Relaxed structures from a DFT study of Cd on Ga's site next to interstitial Li in GaN (P63mc)

They can include metastable forms and reference structures, such as a clean host or a free molecule. Learned potentials proposed many of the starting structures, and made any amorphous part.

A periodic cell (CdGa149LiN150, charge +1, net moment 1 μB), relaxed in DD-r2SCAN (18.4% exact exchange):
301
Lattice="15.8551 0 0 -7.9275 13.7309 0 0 0 15.4707" pbc="T T T"
Ga 6.356 1.84 0.005
Ga 9.488 1.832 0.006
Ga 12.6 1.782 0.047
Ga 3.245 1.86 0.028
Ga 4.758 4.588 0.001
Ga 7.93 4.582 0
Ga -1.586 4.674 0.047
Ga -3.185 7.343 0.006
Ga 0.007 7.344 0
Ga 3.176 7.332 0.002
Ga 6.343 7.322 -0.001
Ga 9.51 7.318 0
Ga -4.757 10.052 0.005
Ga -1.586 10.073 0.001
Ga 1.584 10.07 -0.001
Ga 4.751 10.06 0.002
Ga 7.918 10.062 0.001
Ga -6.331 12.736 0.028
Ga -3.164 12.811 0.005
Ga -0.003 12.814 0.001
Ga 3.156 12.799 0
Cd 0.08 1.784 0.135
N 6.343 1.832 1.945
N 9.511 1.831 1.947
N 1.577 4.576 1.939
N 4.753 4.576 1.944
N 7.93 4.577 1.942
N 11.109 4.571 1.937
N -3.173 7.325 1.947
N -0.001 7.325 1.945
N 3.171 7.324 1.944
N 6.343 7.322 1.941
N 9.514 7.321 1.942
N -4.758 10.067 1.945
N -1.587 10.07 1.944
N 1.584 10.07 1.943
N 4.756 10.068 1.944
N 7.926 10.072 1.944
N -3.173 12.816 1.947
N -0.002 12.816 1.944
N 3.169 12.815 1.945
N 6.338 12.822 1.939
N 3.174 1.83 1.957
N 12.683 1.823 1.966
N -1.579 4.582 1.966
N -6.34 12.813 1.957
N 0.018 1.82 2.228
Ga 4.766 0.914 2.591
Ga 7.926 0.914 2.584
Ga 11.086 0.908 2.596
Ga 14.257 0.897 2.645
Ga 0.009 3.682 2.645
Ga 3.166 3.668 2.588
Ga 6.342 3.664 2.579
Ga 9.515 3.662 2.578
Ga 12.687 3.66 2.594
Ga -1.586 6.422 2.596
Ga 1.586 6.411 2.58
Ga 4.757 6.41 2.578
Ga 7.927 6.408 2.578
Ga 11.098 6.406 2.578
Ga -3.171 9.155 2.584
Ga 0 9.157 2.58
Ga 3.169 9.155 2.579
Ga 6.34 9.152 2.578
Ga 9.511 9.152 2.579
Ga -4.75 11.892 2.591
Ga -1.584 11.899 2.581
Ga 1.582 11.898 2.58
Ga 4.754 11.897 2.58
Ga 7.919 11.901 2.588
Ga 1.62 0.895 2.663
N 4.762 0.915 4.53
N 7.927 0.915 4.524
N 11.094 0.915 4.533
N 3.169 3.661 4.531
N 6.343 3.662 4.521
N 9.514 3.662 4.521
N 12.686 3.66 4.534
N -1.587 6.412 4.533
N 1.586 6.41 4.524
N 4.757 6.409 4.52
N 7.927 6.408 4.52
N 11.098 6.406 4.521
N -3.171 9.154 4.524
N -0.001 9.155 4.522
N 3.169 9.155 4.521
N 6.341 9.153 4.52
N 9.513 9.153 4.521
N -4.754 11.895 4.53
N -1.586 11.9 4.523
N 1.584 11.9 4.522
N 4.755 11.898 4.524
N 7.926 11.902 4.531
N 1.611 0.9 4.589
N 14.252 0.904 4.578
N 0.001 3.682 4.578
Ga 0.002 1.829 5.162
Ga 3.186 1.834 5.183
Ga 6.346 1.833 5.159
Ga 9.509 1.832 5.159
Ga 12.674 1.831 5.181
Ga -1.591 4.585 5.181
Ga 1.593 4.587 5.179
Ga 4.759 4.58 5.155
Ga 7.927 4.578 5.154
Ga 11.096 4.578 5.159
Ga -3.174 7.326 5.159
Ga 0.001 7.327 5.159
Ga 3.173 7.326 5.154
Ga 6.342 7.323 5.155
Ga 9.511 7.322 5.154
Ga -4.756 10.065 5.159
Ga -1.585 10.07 5.158
Ga 1.584 10.07 5.156
Ga 4.755 10.066 5.154
Ga 7.926 10.065 5.155
Ga -6.337 12.801 5.183
Ga -3.169 12.814 5.162
Ga -0.001 12.815 5.158
Ga 3.168 12.812 5.159
Ga 6.337 12.804 5.179
N -0.001 1.831 7.115
N 3.177 1.833 7.121
N 6.344 1.832 7.102
N 9.51 1.831 7.102
N 12.678 1.833 7.121
N -1.59 4.581 7.121
N 1.59 4.582 7.119
N 4.761 4.58 7.097
N 7.926 4.578 7.097
N 11.094 4.579 7.103
N -3.173 7.325 7.102
N -0.001 7.326 7.101
N 3.173 7.325 7.097
N 6.342 7.323 7.098
N 9.511 7.323 7.097
N -4.757 10.067 7.102
N -1.586 10.07 7.102
N 1.584 10.07 7.1
N 4.756 10.066 7.097
N 7.927 10.064 7.097
N -6.341 12.809 7.121
N -3.17 12.815 7.104
N -0.001 12.816 7.102
N 3.167 12.815 7.101
N 6.34 12.809 7.119
Ga 1.586 0.915 7.737
Ga 4.763 0.913 7.738
Ga 7.926 0.914 7.734
Ga 11.091 0.912 7.736
Ga 14.269 0.914 7.737
Ga 0.001 3.663 7.737
Ga 3.181 3.666 7.733
Ga 6.343 3.663 7.732
Ga 9.507 3.661 7.729
Ga 12.677 3.666 7.738
Ga -1.587 6.416 7.736
Ga 1.587 6.419 7.731
Ga 4.757 6.41 7.731
Ga 7.926 6.408 7.731
Ga 11.096 6.412 7.729
Ga -3.171 9.155 7.734
Ga -0.001 9.157 7.734
Ga 3.17 9.154 7.73
Ga 6.34 9.152 7.731
Ga 9.512 9.152 7.732
Ga -4.751 11.895 7.738
Ga -1.585 11.899 7.735
Ga 1.583 11.899 7.734
Ga 4.748 11.893 7.731
Ga 7.928 11.889 7.733
N 1.583 0.917 9.691
N 4.761 0.913 9.68
N 7.926 0.915 9.679
N 11.092 0.913 9.681
N 14.267 0.91 9.692
N 0.002 3.666 9.692
N 3.182 3.665 9.672
N 6.342 3.662 9.677
N 9.505 3.66 9.674
N 12.674 3.667 9.684
N -1.587 6.415 9.681
N 1.586 6.422 9.672
N 4.756 6.409 9.676
N 7.926 6.408 9.677
N 11.095 6.415 9.674
N -3.171 9.155 9.679
N -0.002 9.156 9.679
N 3.168 9.155 9.674
N 6.34 9.153 9.676
N 9.513 9.153 9.677
N -4.752 11.897 9.68
N -1.586 11.9 9.68
N 1.582 11.9 9.679
N 4.744 11.892 9.672
N 7.93 11.888 9.672
Ga -0.004 1.833 10.309
Ga 3.18 1.836 10.293
Ga 6.344 1.833 10.31
Ga 9.508 1.831 10.309
Ga 12.672 1.833 10.295
Ga -1.593 4.586 10.295
Ga 1.606 4.593 10.276
Ga 4.763 4.582 10.31
Ga 7.923 4.579 10.309
Ga 11.079 4.588 10.288
Ga -3.174 7.327 10.309
Ga 0 7.329 10.311
Ga 3.174 7.329 10.308
Ga 6.341 7.323 10.309
Ga 9.509 7.326 10.309
Ga -4.758 10.066 10.31
Ga -1.586 10.071 10.311
Ga 1.584 10.07 10.31
Ga 4.753 10.063 10.308
Ga 7.926 10.061 10.31
Ga -6.342 12.804 10.293
Ga -3.169 12.814 10.311
Ga -0.002 12.815 10.311
Ga 3.166 12.812 10.311
Ga 6.338 12.789 10.276
N 3.181 1.841 12.238
N 12.677 1.843 12.248
N -1.6 4.576 12.248
N 1.639 4.613 12.218
N 11.056 4.601 12.238
N -6.346 12.801 12.238
N 6.337 12.75 12.218
N -0.02 1.842 12.29
N 6.343 1.834 12.256
N 9.509 1.834 12.256
N 4.765 4.582 12.256
N 7.921 4.58 12.255
N -3.176 7.325 12.256
N -0.001 7.323 12.258
N 3.179 7.332 12.252
N 6.342 7.323 12.254
N 9.507 7.327 12.255
N -4.759 10.067 12.256
N -1.588 10.071 12.257
N 1.584 10.07 12.256
N 4.753 10.058 12.252
N 7.928 10.059 12.256
N -3.174 12.817 12.259
N -0.003 12.816 12.257
N 3.17 12.817 12.258
Ga 14.232 0.809 12.798
Ga 1.601 0.906 12.815
Ga 0.073 3.747 12.798
Ga 12.61 3.704 12.818
Ga 4.762 0.916 12.881
Ga 7.924 0.914 12.887
Ga 11.088 0.914 12.89
Ga 3.191 3.667 12.883
Ga 6.343 3.664 12.891
Ga 9.491 3.661 12.89
Ga -1.59 6.417 12.89
Ga 1.598 6.435 12.889
Ga 4.759 6.413 12.889
Ga 7.924 6.41 12.888
Ga 11.088 6.427 12.89
Ga 6.339 9.149 12.889
Ga -3.171 9.157 12.887
Ga -0.002 9.158 12.889
Ga 3.169 9.155 12.891
Ga 9.511 9.152 12.891
Ga -4.755 11.895 12.881
Ga -1.586 11.9 12.89
Ga 1.58 11.899 12.889
Ga 4.739 11.875 12.889
Ga 7.933 11.88 12.883
Li -1.544 2.722 14.115
N 1.833 0.772 14.741
N 14.133 0.869 14.739
N -0.028 3.803 14.739
N 4.78 0.91 14.831
N 7.919 0.913 14.832
N 11.05 0.901 14.835
N 12.72 3.64 14.814
N 3.162 3.667 14.834
N 6.342 3.665 14.838
N 9.519 3.661 14.835
N 1.593 6.432 14.832
N 4.756 6.411 14.834
N 7.928 6.407 14.833
N 11.102 6.403 14.835
N -1.598 6.456 14.835
N -3.173 9.162 14.832
N -0.002 9.164 14.833
N 3.168 9.156 14.835
N 6.339 9.152 14.834
N 9.51 9.152 14.838
N -4.74 11.881 14.831
N -1.587 11.901 14.835
N 1.575 11.896 14.833
N 4.739 11.882 14.832
N 7.918 11.905 14.834
Ga 1.573 4.604 15.461
Ga 11.108 4.571 15.465
Ga 6.312 12.813 15.461

A periodic cell (CdGa149LiN150), relaxed in DD-r2SCAN (18.4% exact exchange):
301
Lattice="15.8551 0 0 -7.9275 13.7309 0 0 0 15.4707" pbc="T T T"
Ga 6.359 1.833 0.003
Ga 9.488 1.831 0.007
Ga 12.597 1.776 0.047
Ga 7.928 4.581 0
Ga -1.582 4.68 0.047
Ga -3.184 7.344 0.007
Ga 0.007 7.339 -0.001
Ga 3.176 7.327 0.001
Ga 6.343 7.323 -0.001
Ga 9.51 7.32 0
Ga -4.751 10.053 0.003
Ga -1.585 10.071 -0.001
Ga 1.586 10.068 -0.001
Ga 4.755 10.063 0.001
Ga -0.001 12.814 -0.001
Ga 3.161 12.801 -0.001
Cd 0.129 1.756 0.119
N 3.174 1.826 1.948
N 6.346 1.833 1.948
N 1.575 4.576 1.939
N 4.753 4.576 1.944
N 7.929 4.578 1.944
N 11.105 4.573 1.939
N -0.001 7.325 1.946
N 3.171 7.324 1.946
N 6.342 7.323 1.943
N 9.513 7.321 1.944
N -4.757 10.065 1.948
N -1.586 10.069 1.945
N 1.586 10.069 1.944
N 4.756 10.068 1.946
N 7.926 10.073 1.944
N -6.337 12.815 1.948
N -3.17 12.815 1.943
N 0 12.816 1.945
N 3.169 12.815 1.946
N 6.338 12.825 1.939
N 9.508 1.832 1.95
N 12.673 1.825 1.969
N -1.586 4.589 1.969
N -3.175 7.326 1.95
N 0.001 1.83 2.237
Ga 1.607 0.903 2.642
Ga 4.759 0.915 2.579
Ga 7.924 0.914 2.583
Ga 11.084 0.909 2.596
Ga 14.257 0.906 2.638
Ga 0.001 3.677 2.638
Ga 3.163 3.657 2.575
Ga 6.34 3.662 2.577
Ga 9.513 3.663 2.578
Ga 12.686 3.661 2.592
Ga -1.588 6.423 2.597
Ga 1.586 6.406 2.577
Ga 4.756 6.407 2.576
Ga 7.926 6.408 2.577
Ga 11.097 6.407 2.578
Ga -3.172 9.157 2.583
Ga 0 9.156 2.579
Ga 3.171 9.154 2.578
Ga 6.342 9.155 2.576
Ga 9.511 9.155 2.577
Ga -4.755 11.897 2.58
Ga -1.586 11.9 2.577
Ga 1.583 11.898 2.579
Ga 4.758 11.9 2.577
Ga 7.927 11.909 2.575
N 4.761 0.915 4.525
N 7.927 0.914 4.526
N 11.091 0.914 4.535
N 3.168 3.662 4.525
N 6.342 3.662 4.521
N 9.513 3.663 4.523
N 12.684 3.662 4.535
N -1.589 6.415 4.535
N 1.586 6.411 4.523
N 4.757 6.409 4.52
N 7.926 6.408 4.521
N 11.097 6.407 4.523
N -3.171 9.155 4.526
N -0.001 9.155 4.523
N 3.169 9.155 4.522
N 6.341 9.153 4.52
N 9.512 9.153 4.521
N -4.754 11.896 4.525
N -1.585 11.9 4.522
N 1.584 11.899 4.523
N 4.754 11.897 4.523
N 7.926 11.902 4.525
N 1.609 0.902 4.581
N 14.245 0.903 4.579
N -0.002 3.688 4.579
Ga 0 1.83 5.148
Ga 3.182 1.832 5.174
Ga 6.343 1.831 5.156
Ga 9.507 1.832 5.16
Ga 12.673 1.831 5.18
Ga -1.591 4.586 5.18
Ga 1.591 4.585 5.175
Ga 4.756 4.578 5.151
Ga 7.926 4.578 5.154
Ga 11.096 4.578 5.159
Ga -3.175 7.327 5.16
Ga 0.002 7.326 5.159
Ga 3.172 7.325 5.153
Ga 6.341 7.323 5.154
Ga 9.511 7.324 5.154
Ga -4.757 10.068 5.156
Ga -1.586 10.071 5.157
Ga 1.585 10.069 5.156
Ga 4.755 10.067 5.153
Ga 7.926 10.069 5.151
Ga -6.338 12.805 5.174
Ga -3.17 12.815 5.156
Ga -0.001 12.814 5.157
Ga 3.169 12.812 5.159
Ga 6.338 12.806 5.175
N -0.002 1.831 7.107
N 3.177 1.833 7.115
N 6.343 1.832 7.1
N 9.509 1.831 7.103
N 12.677 1.833 7.121
N -1.592 4.582 7.121
N 1.59 4.582 7.117
N 4.76 4.58 7.095
N 7.926 4.579 7.098
N 11.093 4.58 7.103
N -3.174 7.326 7.103
N -0.001 7.326 7.102
N 3.173 7.325 7.097
N 6.342 7.323 7.098
N 9.511 7.324 7.098
N -4.757 10.067 7.1
N -1.586 10.07 7.102
N 1.584 10.07 7.101
N 4.755 10.066 7.097
N 7.926 10.064 7.095
N -6.341 12.809 7.115
N -3.17 12.815 7.1
N -0.001 12.815 7.102
N 3.168 12.814 7.102
N 6.34 12.809 7.117
Ga 1.584 0.916 7.734
Ga 4.761 0.913 7.736
Ga 7.925 0.915 7.735
Ga 11.091 0.913 7.737
Ga 14.271 0.915 7.735
Ga 0.001 3.66 7.735
Ga 3.179 3.664 7.732
Ga 6.341 3.662 7.731
Ga 9.507 3.662 7.731
Ga 12.677 3.666 7.739
Ga -1.587 6.415 7.737
Ga 1.587 6.416 7.732
Ga 4.757 6.408 7.731
Ga 7.926 6.408 7.732
Ga 11.095 6.412 7.731
Ga -3.172 9.156 7.735
Ga -0.001 9.156 7.736
Ga 3.17 9.154 7.732
Ga 6.341 9.153 7.731
Ga 9.512 9.154 7.731
Ga -4.753 11.897 7.736
Ga -1.586 11.9 7.735
Ga 1.583 11.899 7.736
Ga 4.75 11.894 7.732
Ga 7.929 11.891 7.732
N 1.583 0.917 9.683
N 4.762 0.912 9.676
N 7.926 0.914 9.678
N 11.091 0.912 9.68
N 14.268 0.912 9.688
N 0.002 3.665 9.688
N 3.182 3.664 9.67
N 6.342 3.662 9.676
N 9.505 3.661 9.675
N 12.674 3.667 9.683
N -1.587 6.415 9.68
N 1.586 6.42 9.673
N 4.757 6.409 9.676
N 7.926 6.408 9.677
N 11.095 6.415 9.675
N -3.171 9.155 9.678
N -0.001 9.156 9.68
N 3.169 9.155 9.676
N 6.341 9.153 9.676
N 9.513 9.154 9.676
N -4.751 11.897 9.676
N -1.585 11.9 9.68
N 1.583 11.9 9.68
N 4.746 11.893 9.673
N 7.93 11.889 9.669
Ga 0 1.831 10.322
Ga 3.178 1.833 10.3
Ga 6.342 1.831 10.312
Ga 9.508 1.831 10.312
Ga 12.675 1.832 10.298
Ga -1.591 4.584 10.298
Ga 1.603 4.589 10.281
Ga 4.761 4.579 10.312
Ga 7.922 4.578 10.311
Ga 11.082 4.586 10.293
Ga -3.174 7.327 10.312
Ga 0 7.327 10.313
Ga 3.174 7.327 10.31
Ga 6.341 7.324 10.311
Ga 9.509 7.327 10.311
Ga -4.757 10.069 10.312
Ga -1.587 10.071 10.313
Ga 1.585 10.069 10.312
Ga 4.754 10.065 10.31
Ga 7.928 10.064 10.312
Ga -6.341 12.808 10.3
Ga -3.171 12.815 10.314
Ga -0.002 12.815 10.313
Ga 3.168 12.813 10.313
Ga 6.341 12.794 10.281
N 3.185 1.84 12.232
N 12.675 1.843 12.245
N -1.601 4.579 12.245
N 1.635 4.609 12.22
N 11.06 4.599 12.241
N -6.343 12.798 12.232
N 6.339 12.756 12.22
N -0.016 1.84 12.286
N 6.346 1.833 12.254
N 9.51 1.833 12.256
N 4.765 4.581 12.256
N 7.922 4.58 12.255
N -3.175 7.324 12.256
N 0 7.322 12.259
N 3.178 7.33 12.254
N 6.342 7.323 12.255
N 9.507 7.327 12.255
N -4.757 10.065 12.254
N -1.586 10.069 12.257
N 1.586 10.069 12.257
N 4.754 10.059 12.254
N 7.928 10.059 12.256
N -3.171 12.815 12.258
N 0 12.816 12.257
N 3.172 12.816 12.259
Ga 14.239 0.819 12.813
Ga 0.068 3.736 12.813
Ga 12.619 3.699 12.825
Ga 1.612 0.9 12.872
Ga 4.76 0.916 12.892
Ga 7.924 0.914 12.891
Ga 11.09 0.916 12.894
Ga 3.188 3.658 12.888
Ga 6.342 3.661 12.893
Ga 9.493 3.66 12.892
Ga -1.59 6.414 12.894
Ga 1.597 6.427 12.893
Ga 4.759 6.409 12.891
Ga 7.924 6.409 12.89
Ga 11.09 6.425 12.892
Ga -3.172 9.157 12.891
Ga -0.001 9.156 12.892
Ga 3.171 9.154 12.893
Ga 6.342 9.151 12.891
Ga 9.513 9.154 12.893
Ga -4.756 11.897 12.892
Ga -1.587 11.901 12.893
Ga 1.583 11.899 12.892
Ga 4.746 11.88 12.893
Ga 7.939 11.887 12.888
Li -1.532 2.715 14.172
N 1.815 0.783 14.746
N 14.109 0.874 14.746
N -0.045 3.821 14.746
N 4.81 0.911 14.833
N 7.928 0.912 14.834
N 11.042 0.901 14.837
N 12.716 3.643 14.818
N 3.164 3.658 14.833
N 6.345 3.665 14.838
N 9.518 3.662 14.836
N 1.594 6.428 14.835
N 4.758 6.408 14.836
N 7.928 6.407 14.834
N 11.1 6.403 14.836
N -1.602 6.463 14.837
N 9.511 9.149 14.838
N -3.169 9.155 14.834
N 0.002 9.162 14.835
N 3.171 9.154 14.837
N 6.342 9.152 14.836
N -4.726 11.855 14.833
N -1.579 11.896 14.836
N 1.579 11.894 14.835
N 4.743 11.882 14.835
N 7.927 11.908 14.833
Ga 3.222 1.813 15.465
Ga 1.568 4.587 15.456
Ga 4.751 4.576 15.469
Ga 11.11 4.57 15.465
Ga 7.925 10.074 15.469
Ga -6.301 12.78 15.465
Ga -3.165 12.812 15.465
Ga 6.324 12.826 15.456

A periodic cell (CdGa149LiN150), relaxed in r2SCAN:
301
Lattice="15.919 0 0 -7.9595 13.7863 0 0 0 15.5531" pbc="T T T"
Ga 6.384 1.84 0.004
Ga 9.526 1.839 0.007
Ga 12.646 1.782 0.049
Ga 4.77 4.595 -0.001
Ga 7.96 4.6 0.001
Ga -1.588 4.7 0.049
Ga 9.548 7.35 0.001
Ga -3.197 7.374 0.007
Ga 0.008 7.369 0
Ga 3.189 7.357 0.002
Ga 6.368 7.352 0
Ga -4.769 10.094 0.004
Ga -1.592 10.111 0
Ga 1.593 10.109 0
Ga 4.775 10.103 0.002
Ga 7.957 10.115 -0.001
Ga -0.001 12.866 0
Ga 3.173 12.852 0
Cd 0.134 1.76 0.125
N 1.582 4.594 1.948
N 11.149 4.592 1.948
N 6.363 12.876 1.948
N 3.187 1.834 1.957
N 6.371 1.84 1.957
N 9.546 1.839 1.959
N 12.724 1.832 1.979
N -1.593 4.608 1.979
N 4.772 4.594 1.953
N 7.96 4.596 1.953
N -3.188 7.356 1.959
N -0.001 7.355 1.955
N 3.184 7.353 1.955
N 6.368 7.352 1.952
N 9.551 7.351 1.953
N -4.776 10.106 1.957
N -1.592 10.109 1.954
N 1.592 10.11 1.953
N 4.775 10.109 1.955
N 7.958 10.114 1.953
N -6.363 12.867 1.957
N -3.183 12.867 1.953
N 0 12.868 1.954
N 3.181 12.866 1.955
N 0 1.838 2.251
Ga 4.778 0.919 2.594
Ga 7.956 0.918 2.598
Ga 11.128 0.913 2.611
Ga 3.176 3.672 2.589
Ga 6.365 3.677 2.591
Ga 9.551 3.677 2.593
Ga 12.736 3.675 2.606
Ga -1.594 6.449 2.611
Ga 1.592 6.432 2.591
Ga 4.775 6.432 2.591
Ga 7.958 6.434 2.592
Ga 11.142 6.433 2.593
Ga -3.185 9.194 2.598
Ga 0 9.193 2.594
Ga 3.184 9.191 2.593
Ga 6.368 9.192 2.591
Ga 9.55 9.192 2.591
Ga -4.774 11.945 2.594
Ga -1.593 11.948 2.592
Ga 1.59 11.946 2.594
Ga 4.777 11.948 2.591
Ga 7.959 11.957 2.589
Ga 1.614 0.906 2.657
Ga 14.314 0.909 2.653
Ga 0.002 3.692 2.653
N 4.78 0.919 4.548
N 7.959 0.918 4.549
N 3.181 3.676 4.548
N 6.368 3.677 4.544
N 9.551 3.677 4.546
N 1.593 6.437 4.546
N 4.776 6.434 4.543
N 7.958 6.434 4.544
N 11.142 6.433 4.546
N -3.183 9.192 4.549
N -0.001 9.192 4.546
N 3.182 9.192 4.545
N 6.367 9.19 4.543
N 9.551 9.19 4.544
N -4.773 11.944 4.548
N -1.591 11.948 4.545
N 1.59 11.947 4.546
N 4.773 11.945 4.546
N 7.958 11.95 4.548
N 1.615 0.905 4.604
N 11.135 0.918 4.558
N 14.303 0.907 4.602
N -0.002 3.703 4.602
N 12.735 3.676 4.558
N -1.595 6.441 4.558
Ga 0 1.838 5.177
Ga 3.195 1.84 5.203
Ga 6.368 1.839 5.184
Ga 9.545 1.839 5.188
Ga 12.724 1.838 5.208
Ga -1.598 4.605 5.208
Ga 1.598 4.604 5.203
Ga 4.775 4.596 5.179
Ga 7.957 4.597 5.182
Ga 11.14 4.597 5.187
Ga -3.188 7.357 5.188
Ga 0.002 7.356 5.187
Ga 3.185 7.354 5.181
Ga 6.367 7.353 5.182
Ga 9.549 7.353 5.182
Ga -4.776 10.109 5.184
Ga -1.592 10.111 5.186
Ga 1.591 10.11 5.185
Ga 4.775 10.108 5.181
Ga 7.958 10.11 5.179
Ga -6.364 12.856 5.203
Ga -3.183 12.867 5.184
Ga -0.001 12.866 5.186
Ga 3.182 12.864 5.187
Ga 6.363 12.858 5.203
N -0.002 1.839 7.143
N 6.369 1.839 7.137
N 9.548 1.839 7.139
N 4.779 4.598 7.132
N 7.958 4.597 7.135
N 11.138 4.598 7.14
N -3.186 7.355 7.139
N -0.001 7.356 7.138
N 3.185 7.355 7.134
N 6.367 7.353 7.135
N 9.549 7.353 7.135
N -4.776 10.108 7.137
N -1.592 10.111 7.139
N 1.591 10.11 7.138
N 4.775 10.107 7.134
N 7.958 10.105 7.132
N -3.183 12.866 7.137
N -0.001 12.867 7.139
N 3.18 12.866 7.138
N 3.189 1.84 7.152
N 12.728 1.841 7.158
N -1.598 4.6 7.158
N 1.596 4.6 7.154
N -6.367 12.861 7.152
N 6.365 12.86 7.154
Ga 1.59 0.92 7.776
Ga 4.78 0.917 7.778
Ga 7.957 0.918 7.777
Ga 11.136 0.916 7.779
Ga 14.329 0.919 7.777
Ga 0.001 3.675 7.777
Ga 3.192 3.679 7.774
Ga 6.367 3.677 7.773
Ga 9.546 3.677 7.773
Ga 12.728 3.68 7.781
Ga -1.593 6.441 7.779
Ga 1.593 6.442 7.774
Ga 4.776 6.434 7.773
Ga 7.958 6.434 7.774
Ga 11.14 6.438 7.773
Ga -3.185 9.193 7.777
Ga -0.001 9.193 7.778
Ga 3.183 9.191 7.774
Ga 6.367 9.19 7.773
Ga 9.55 9.191 7.773
Ga -4.772 11.945 7.778
Ga -1.593 11.948 7.777
Ga 1.589 11.947 7.778
Ga 4.769 11.943 7.774
Ga 7.961 11.939 7.774
N 1.59 0.92 9.733
N 4.781 0.916 9.727
N 7.958 0.918 9.729
N 11.136 0.916 9.73
N 14.325 0.915 9.737
N 0.002 3.679 9.737
N 3.194 3.679 9.72
N 6.367 3.676 9.726
N 9.544 3.675 9.725
N 12.725 3.682 9.732
N -1.593 6.441 9.73
N 1.593 6.446 9.724
N 4.776 6.435 9.727
N 7.958 6.434 9.728
N 11.14 6.44 9.725
N -3.184 9.192 9.729
N -0.001 9.193 9.731
N 3.182 9.192 9.726
N 6.367 9.19 9.727
N 9.551 9.191 9.726
N -4.771 11.945 9.727
N -1.592 11.948 9.73
N 1.589 11.948 9.731
N 4.765 11.941 9.724
N 7.962 11.937 9.72
Ga 1.609 4.607 10.337
Ga 11.127 4.605 10.349
Ga 6.366 12.846 10.337
Ga 0 1.838 10.377
Ga 3.19 1.841 10.356
Ga 6.367 1.839 10.368
Ga 9.546 1.838 10.367
Ga 12.726 1.839 10.353
Ga -1.598 4.602 10.353
Ga 4.78 4.597 10.368
Ga 7.954 4.597 10.366
Ga -3.186 7.357 10.367
Ga 0 7.356 10.369
Ga 3.187 7.357 10.366
Ga 6.366 7.353 10.367
Ga 9.548 7.356 10.366
Ga -4.777 10.11 10.368
Ga -1.593 10.111 10.369
Ga 1.591 10.11 10.368
Ga 4.774 10.105 10.366
Ga 7.96 10.105 10.368
Ga -6.367 12.86 10.356
Ga -3.184 12.867 10.37
Ga -0.002 12.867 10.369
Ga 3.181 12.865 10.369
N -0.016 1.847 12.35
N 3.198 1.848 12.297
N 6.371 1.841 12.318
N 9.548 1.841 12.32
N 12.725 1.849 12.308
N -1.607 4.598 12.308
N 1.642 4.627 12.284
N 4.784 4.6 12.32
N 7.954 4.598 12.32
N 11.104 4.618 12.305
N -3.188 7.354 12.32
N 0 7.352 12.323
N 3.191 7.359 12.318
N 6.368 7.352 12.32
N 9.546 7.356 12.32
N -4.776 10.105 12.318
N -1.593 10.11 12.322
N 1.592 10.11 12.321
N 4.773 10.1 12.318
N 7.96 10.1 12.32
N -6.369 12.85 12.297
N 6.365 12.807 12.284
N -3.184 12.867 12.322
N -0.001 12.867 12.322
N 3.184 12.868 12.323
Ga 14.296 0.822 12.882
Ga 1.619 0.903 12.941
Ga 12.67 3.714 12.894
Ga 0.068 3.751 12.882
Ga 4.779 0.92 12.961
Ga 7.956 0.918 12.96
Ga 11.135 0.919 12.963
Ga 3.201 3.672 12.957
Ga 6.367 3.675 12.962
Ga 9.531 3.675 12.961
Ga -1.596 6.441 12.963
Ga 4.778 6.435 12.961
Ga 7.956 6.435 12.96
Ga 1.604 6.453 12.963
Ga 11.135 6.451 12.961
Ga -3.185 9.194 12.96
Ga -0.001 9.194 12.961
Ga 3.183 9.191 12.963
Ga 6.367 9.188 12.961
Ga 9.552 9.191 12.962
Ga -4.775 11.945 12.961
Ga -1.593 11.949 12.963
Ga 1.589 11.947 12.961
Ga 4.764 11.928 12.963
Ga 7.972 11.935 12.957
Li -1.537 2.725 14.256
N 1.825 0.784 14.822
N 14.166 0.877 14.824
N -0.044 3.837 14.824
N 4.83 0.914 14.911
N 7.96 0.916 14.912
N 11.086 0.904 14.915
N 3.177 3.673 14.911
N 6.37 3.68 14.916
N 9.556 3.677 14.914
N 12.767 3.658 14.897
N 4.777 6.434 14.914
N 7.96 6.433 14.912
N 11.145 6.429 14.914
N -1.608 6.491 14.915
N 1.601 6.454 14.913
N -3.181 9.192 14.912
N 0.002 9.199 14.913
N 3.184 9.191 14.915
N 6.368 9.189 14.914
N 9.55 9.186 14.916
N -4.745 11.903 14.911
N -1.585 11.944 14.914
N 1.586 11.942 14.913
N 4.763 11.93 14.913
N 7.959 11.956 14.911
Ga 3.235 1.82 15.548
Ga 1.574 4.605 15.539
Ga 11.155 4.589 15.548
Ga -6.327 12.831 15.548
Ga -3.178 12.864 15.548
Ga 6.35 12.878 15.539
